HSE run on In4NP2Sb (P3m1), P3m1 configuration, 40% heteroatomic pairs finished: density of states N(E) averaged over approximately E_F ± 0.4 eV = 0.080 states/eV per atom
WC run on Ba2TiSnO6 (P4/mmm) finished: calculated band gap E_g = 1.81 eV
SevenNet-l3i5 (machine-learned potential) run on IrCo11 (P-62m) finished: volume = 11.2 Å3/atom
PET-MAD-S 1.6+D3(BJ) (machine-learned potential) run on Ca2AuO2I (R-3m), +0.75% biaxial strain parallel to (10-10) finished: energy relative to the unstrained structure = 0.769 meV atom⁻¹, direction-averaged in-plane stress σ_ip (positive for tension) = 0.780 GPa